First-principles data

compound; case; theory; remark; free-surface segregation energy from a substitutional site in bulk RuAl (negative if bound) (solute on the RuAl fracture surface) [eV]
S replacing Al at the coincidence interface of RuAl(110) with O-terminated α-quartz SiO2(0001); A = 1.26 nm² per solute, coincidence lattice of 10:6 surface meshes, azimuthal rotation 0°, SiO2 strained by 1.1% and -1%; DFT (r2SCAN); "not checked against measurements; an idealized interface, with no sites tried inside the SiO2; the partner has distorted; may not be fully relaxed; the host has moments that may be an artifact; the interface was relaxed in a higher electronic state; the conductor would break within itself first; the fracture surfaces are metastable; the bare oxygen-rich face may have a lower form"; -2.46